DFT results

a-InGaZnO₄, In atom (bonded to 5 O; to 6 O without the defect; 2.54 Å from the defect) at an O vacancy (charge 0; the missing O was bonded to 1 In, 1 Ga and 1 Zn; nearest metals Zn at 1.7 Å, Ga at 1.7 Å, In at 2.5 Å, Ga at 2.6 Å and In at 2.9 Å) by LAK on r²SCAN geometries (remark: such values missed their lab check, which had only other elements; a learned potential made the glass; includes a lasting rearrangement of the glass) → C_Q (e²qQ/h) of ¹¹⁵In 214 MHz
a-InGaO (In:Ga = 3:1), In atom (bonded to 4 O; to 5 O without the defect; 2.02 Å from the defect) at an O vacancy (charge 0; the missing O was bonded to 2 In and 1 Ga; nearest metals Ga at 1.6 Å, In at 2.0 Å, In at 2.2 Å, Ga at 3.0 Å and In at 3.5 Å) by HSE06 on r²SCAN geometries (remark: such values missed their lab check, which had only other elements; a learned potential made the glass) → C_Q (e²qQ/h) of ¹¹⁵In 127 MHz
non-crystalline In–Ga–Zn oxide with [In]:[Ga]:[Zn] = 3:1:1, In atom (bonded to 6 O; 3.66 Å from the defect) at an O vacancy holding two H (charge 0; as two H on metals; the missing O was bonded to 3 In and 1 Ga; nearest metals Ga at 1.8 Å, In at 2.3 Å, In at 2.7 Å, In at 2.7 Å and In at 3.4 Å) by HSE06 on r²SCAN geometries (remark: such values missed their lab check, which had only other elements; a learned potential made the glass) → C_Q (e²qQ/h) of ¹¹⁵In -150 MHz
non-crystalline In–Ga–Zn oxide with [In]:[Ga]:[Zn] = 1:3:2, In atom (bonded to 6 O; 2.32 Å from the defect) at an O vacancy (charge +2; the missing O was bonded to 1 In and 3 Ga; nearest metals Ga at 2.2 Å, In at 2.3 Å, Ga at 2.5 Å, Ga at 2.6 Å and Ga at 3.0 Å) by r2SCAN (remark: such values missed their lab check, which had only other elements; a learned potential made the glass) → C_Q (e²qQ/h) of ¹¹⁵In -79 MHz, quadrupole asymmetry parameter η 0.58
non-crystalline In–Ga–Zn oxide with [In]:[Ga]:[Zn] = 3:1:2, In atom (bonded to 5 O at 2.05 to 2.31 Å), melt-quench model no. 5, without defects by LAK on r²SCAN geometries (remark: such values missed their lab check, which had only other elements; a learned potential made the glass) → C_Q (e²qQ/h) of ¹¹⁵In -276 MHz
amorphous In-Zn oxide (In:Zn = 1:1), In atom (bonded to 5 O; 2.61 Å from the defect) at interstitial H (charge -1; as H on metal; nearest metals Zn at 1.6 Å, Zn at 1.8 Å, In at 2.6 Å, In at 2.8 Å and Zn at 3.2 Å) by LAK on r²SCAN geometries (remark: such values missed their lab check, which had only other elements; a learned potential made the glass; usually not the lowest form at this charge; includes a lasting rearrangement of the glass) → C_Q (e²qQ/h) of ¹¹⁵In -189 MHz
amorphous In-Ga-Zn oxide (In:Ga:Zn = 4:1:1), In atom (bonded to 6 O at 2.06 to 2.47 Å), defect-free, quenched sample 4 by r2SCAN (remark: such values missed their lab check, which had only other elements; a learned potential made the glass) → C_Q (e²qQ/h) of ¹¹⁵In 208 MHz, quadrupole asymmetry parameter η 0.17
a-In₂O₃, In atom (bonded to 5 O at 2.04 to 2.18 Å), melt-quench model no. 2, without defects by HSE06 on r²SCAN geometries (remark: such values missed their lab check, which had only other elements; a learned potential made the glass) → C_Q (e²qQ/h) of ¹¹⁵In 278 MHz
non-crystalline In–Ga–Zn oxide with [In]:[Ga]:[Zn] = 2:1:1, In atom (bonded to 5 O; to 6 O without the defect; 2.14 Å from the defect) at an O vacancy (charge 0; the missing O was bonded to 3 In and 1 Zn; nearest metals Zn at 1.8 Å, In at 1.9 Å, In at 2.1 Å, In at 2.2 Å and In at 3.6 Å) by LAK on r²SCAN geometries (remark: such values missed their lab check, which had only other elements; a learned potential made the glass; includes a lasting rearrangement of the glass; the sign means little, as η is near 1) → C_Q (e²qQ/h) of ¹¹⁵In 162 MHz